First-principles data

- ZnSnSb2 in R3m: DFT-PBEsol E_form 0.01 eV/atom